Calculated properties

amorphous In-Ga-Zn oxide (In:Ga:Zn = 2:3:1), O atom (bonded to 3 Ga; 2.61 Å from the defect) at an O vacancy with one H 2.0 Å away (charge -1; as H on metal; the missing O was bonded to 1 In and 2 Ga; the metals nearest to the vacant site are In at 1.5 Å, Ga at 2.0 Å, Ga at 2.6 Å, Zn at 3.3 Å and Ga at 3.4 Å)
functional: LAK on r2SCAN geometries
remark: such values missed their lab check; a learned potential made the glass; it may ionize in a larger cell; metals trap two of the electrons, and in HSE06 such forms are almost never as stable as charge +1
electric quadrupole coupling constant C_Q of the O-17 nucleus: 4.42 MHz

In-Zn-O in the amorphous phase (In:Zn at. ratio 1:5), O atom (bonded to 2 In and 2 Zn; 3.18 Å from the defect) at an O vacancy (charge +2; the missing O was bonded to 1 In and 3 Zn; nearest metals Zn at 2.4 Å, Zn at 2.5 Å, Zn at 2.7 Å, Zn at 3.1 Å and In at 3.1 Å)
functional: HSE06 on r2SCAN geometries
remark: such values missed their lab check; a learned potential made the glass; includes a lasting rearrangement of the glass
electric quadrupole coupling constant C_Q of the O-17 nucleus: 2.27 MHz

amorphous In-Ga-Zn-O (In:Ga:Zn = 3:1:1), O atom (neighbours Ga at 1.97 Å (which has 5 O), In at 2.13 Å (6 O), In at 2.13 Å (6 O), In at 2.60 Å (5 O); 2.71 Å from the defect) at an O vacancy holding two H (charge 0; as two H on metals; the missing O was bonded to 4 In; nearest metals In at 2.1 Å, In at 2.2 Å, In at 2.4 Å, In at 2.6 Å and In at 3.8 Å)
functional: HSE06 on r2SCAN geometries
remark: such values missed their lab check; a learned potential made the glass; the structure isn't a minimum in HSE06
electric quadrupole coupling constant C_Q of the O-17 nucleus: 2.98 MHz
asymmetry parameter η of the electric field gradient tensor: 0.60

amorphous Ga-Zn oxide (Ga:Zn = 2:1), O atom (bonded to 1 Ga and 2 Zn at 1.81 to 1.94 Å), defect-free, quenched sample 6
functional: HSE06 on r2SCAN geometries
remark: such values missed their lab check; a learned potential made the glass
electric quadrupole coupling constant C_Q of the O-17 nucleus: 4.31 MHz

In-Ga-O in the amorphous phase (In:Ga at. ratio 2:1), O atom (bonded to 4 In; 3.85 Å from the defect) at an O vacancy holding two H (charge 0; as two H on metals; the missing O was bonded to 1 In and 2 Ga; nearest metals Ga at 2.0 Å, Ga at 2.1 Å, In at 2.4 Å, In at 2.9 Å and Ga at 3.6 Å)
functional: LAK on r2SCAN geometries
remark: such values missed their lab check; a learned potential made the glass; the sign means little, as η is near 1
electric quadrupole coupling constant C_Q of the O-17 nucleus: 1.71 MHz

amorphous In-Ga-Zn-O (In:Ga:Zn = 1:4:1), O atom (bonded to 1 In, 1 Ga and 1 Zn; 2.65 Å from the defect) at an O vacancy holding two H (charge 0; as two H on metals; the missing O was bonded to 1 In, 1 Ga and 1 Zn; nearest metals Zn at 2.1 Å, Ga at 2.2 Å, In at 2.6 Å, Ga at 2.8 Å and Zn at 3.1 Å)
functional: LAK on r2SCAN geometries
remark: such values missed their lab check; a learned potential made the glass
electric quadrupole coupling constant C_Q of the O-17 nucleus: 4.34 MHz

amorphous In-Ga-Zn-O (In:Ga:Zn = 1:3:6), O atom (neighbours Ga at 1.88 Å (which has 4 O), Zn at 1.97 Å (4 O), Zn at 2.04 Å (3 O), In at 2.13 Å (5 O); 2.62 Å from the defect) at an O vacancy holding one H (charge +1; as H on metal; the missing O was bonded to 1 Ga and 3 Zn; nearest metals Zn at 1.8 Å, Zn at 1.8 Å, Zn at 2.7 Å, Zn at 2.9 Å and Ga at 2.9 Å)
functional: HSE06 on r2SCAN geometries
remark: such values missed their lab check; a learned potential made the glass; includes a lasting rearrangement of the glass
electric quadrupole coupling constant C_Q of the O-17 nucleus: 2.16 MHz
asymmetry parameter η of the electric field gradient tensor: 0.46

In-Ga-O in the amorphous phase (In:Ga at. ratio 1:5), O atom (bonded to 4 Ga at 1.86 to 2.30 Å), sample 4, generated by quenching, no defect introduced
functional: HSE06 on r2SCAN geometries
remark: such values missed their lab check; a learned potential made the glass
electric quadrupole coupling constant C_Q of the O-17 nucleus: -3.26 MHz